Computed values

At the HSE06 level, a (11-20) film of iridium monoboride (slab thickness of about 14 Å) shows an E_vac − EF of 5.43 eV.
At the HSE03 level, IrPtSi (iridium platinum silicide) in F-43m shows a density of states within about 0.4 eV of the Fermi energy of 0.268 states/eV per atom.
At the PBEsol level, the Cd2OSe(110) surface in Cmc21 (slab thickness = 10.8 Å) (remark: doubtful: the cells may differ in a second way, such as a distortion that only some of them made, so their differences needn't come from the stated change) shows an E_vac − E_VBM of 5.57 eV.
At the LC-ωPBE level, C substituting for N in SbN2F5 in Immm (1 in 8) shows a calculated largest eigenvalue gap in the neighborhood of the Fermi level of 9.908 eV, a calculated energy gap between occupied and unoccupied states of 9.908 eV, a total spin magnetic moment of the cell of 1 μB and a maximum spin magnetic moment on a single atom of 0.315 μB.
At the PBEsol level, the point defect Cd_Tl in intermetallic Li5Tl2 in R-3m (1 out of 8) shows a ΔE_sub of 0.30 eV.
According to r²SCAN, intermetallic Zn7Ga3 in P-1 has a density of states within about 0.2 eV of the Fermi energy of 0.252 states/eV per atom, a shear modulus (VRH average) of 18.20 GPa, a modulus of elasticity (Hill average) of 50.08 GPa, a VRH Poisson's ratio of 0.376, a longitudinal sound velocity vl (polycrystalline) of 3.582 km/s and a polycrystalline transverse sound velocity of 1.599 km/s.
According to r²SCAN, K2RbAuBr2 (potassium rubidium gold bromide) in Imm2 has a compression modulus of 14 GPa.
At the r²SCAN level, the point defect S_F in LiF2H in R-3m (1 out of 16) shows a ΔE_sub of 6.75 eV.
According to HSEsol, Hf3Sb (hafnium antimonide) in P1 has a density of states within about 0.4 eV of the Fermi energy of 0.469 states/eV per atom.
At the r²SCAN level, Ag3Te2 (silver telluride) in P-421m shows a heat of formation of -0.07 eV atom⁻¹.
According to SevenNet-l3i5 (machine-learned potential), Eu2Co3RuSi4 (europium cobalt ruthenium silicide) in C222 has a polycrystalline transverse sound velocity of 2.743 km/s and a Debye temperature ΘD from the average sound velocity of 361.0 K.
At the optB86b-vdW level, Ti3Ir2NiGa2Si in Amm2 (remark: doubtful: it includes the strain energy of another functional's geometry) shows a heat of formation of -0.79 eV atom⁻¹.
According to BLYP, Ag substituting for Au in BaMg2Au2 in I4/mmm (1 in 10) (remark: doubtful: it includes the strain energy of another functional's geometry) has a ΔE_sub of 1.10 eV.
At the r2SCAN+D4 level, the point defect Al_Zn (site 5 of 6) in ordered ZnSe0.125Te0.875 in Pmm2 (1 out of 16) shows a ΔE_sub of 1.41 eV.
At the LDA level, NaLi2TeF in P4/mmm shows an average volume per atom of 15.8 Å³/atom.
At the r²SCAN level, the point defect Br_Te (next to 3 Ag and 3 Sb) in Ag4GeSb3Te8 in R-3m (1 out of 16) shows a ΔE_sub of -0.37 eV.